Calculations on gaseous In(NMe2)3⁺ (doublet, cation of: tris(dimethylamido)indium) with ωB97X-D3(BJ) yield a shortest In–N bond length (central atom to ligand) of 1.961 Å, a longest centre–ligand distance r<sub>max</sub>(In–N) of 2.235 Å, a smallest N–In–N bond angle of 103 degrees and a θ<sub>max</sub>(N–In–N) of 154 degrees.